Computed values

We ran DFT (LDA) on orthorhombic SbAs3Se6 (No. 26) and found that its computed band gap is 0.41 eV.
We ran hybrid DFT (HSE06) on triclinic Y2K2Si2SeS7 (No. 1) and found that its ΔH_mix relative to KYSiS4 (P21) and KYSiSe4 (P21) is 2.988 meV per atom.